* ordered In$_{0.5}$Ga$_{0.5}$Se$_{0.5}$Te$_{0.5}$ [P$\bar{6}$m2]: PBE+D3 ΔE$_{f}$ -0.43 eV atom⁻¹